DFT results

According to PBEsol, MgCd3SeTe3 (Pm, No. 6) has a transverse sound velocity vt of the polycrystalline aggregate of 1.612 km s⁻¹ and a Debye temperature (elastic) of 169.4 K.
At the PET-OMAD-S (machine-learned potential) level, AgPd2Pt5 (Amm2) shows a transverse sound velocity vt of the polycrystalline aggregate of 1.794 km s⁻¹ and a Debye temperature (elastic) of 244.2 K.
According to SevenNet-0 (machine-learned potential), V3Cr2W7 (Immm, No. 71) has a transverse sound velocity vt of the polycrystalline aggregate of 1.533 km s⁻¹ and a Debye temperature (elastic) of 211.9 K.
At the PBEsol level, MgCdZnS3 (Imm2, No. 44) shows a transverse sound velocity vt of the polycrystalline aggregate of 2.402 km s⁻¹ and a Debye temperature (elastic) of 286.7 K.
According to PBEsol, MgCu2SiTe3Se (Cm, No. 8) has a transverse sound velocity vt of the polycrystalline aggregate of 2.038 km s⁻¹ and a Debye temperature (elastic) of 230.7 K.
At the PBEsol level, Mg4TeS3 (Cm) shows a transverse sound velocity vt of the polycrystalline aggregate of 2.372 km s⁻¹ and a Debye temperature (elastic) of 272.3 K.
According to PBEsol, MgSc3Mn2 (P4/mmm, No. 123) has a transverse sound velocity vt of the polycrystalline aggregate of 2.950 km s⁻¹ and a Debye temperature (elastic) of 372.5 K.
According to MACE-MPA-0 (machine-learned potential), Bi3Sb3WO12 (R3, No. 146) has a transverse sound velocity vt of the polycrystalline aggregate of 1.562 km s⁻¹ and a Debye temperature (elastic) of 203.6 K.
According to PBEsol, Ga6PAs4Sb (Pmm2, No. 25) has a transverse sound velocity vt of the polycrystalline aggregate of 2.833 km s⁻¹ and a Debye temperature (elastic) of 328.4 K.
According to PET-OMAD-S (machine-learned potential), ordered Ba0.75Sr0.25Mg (Im-3m, No. 229) has a transverse sound velocity vt of the polycrystalline aggregate of 1.738 km s⁻¹ and a Debye temperature (elastic) of 170.9 K.
At the PBEsol level, ZrSnO4 (I4_1md, No. 109) shows a transverse sound velocity vt of the polycrystalline aggregate of 3.819 km s⁻¹ and a Debye temperature (elastic) of 547.4 K.
According to MACE-MPA-0 (machine-learned potential), Ca3SbBr2Cl (P4/mmm) has a transverse sound velocity vt of the polycrystalline aggregate of 2.597 km s⁻¹ and a Debye temperature (elastic) of 269.1 K.
At the PET-OMat-S (machine-learned potential) level, Ti8CuAgZn2 (I4/mmm, No. 139) shows a transverse sound velocity vt of the polycrystalline aggregate of 2.849 km s⁻¹ and a Debye temperature (elastic) of 373.4 K.
According to r²SCAN, ordered Si0.5Ge0.5 (Pnnm, No. 58) has a transverse sound velocity vt of the polycrystalline aggregate of 4.009 km s⁻¹ and a Debye temperature (elastic) of 475.4 K.
At the PBEsol level, OsTeSe (Pmn2_1, No. 31) shows a transverse sound velocity vt of the polycrystalline aggregate of 2.846 km s⁻¹ and a Debye temperature (elastic) of 343.9 K.
At the SevenNet-l3i5 (machine-learned potential) level, LaSc4P4As (Imm2, No. 44) shows a transverse sound velocity vt of the polycrystalline aggregate of 2.939 km s⁻¹ and a Debye temperature (elastic) of 355.8 K.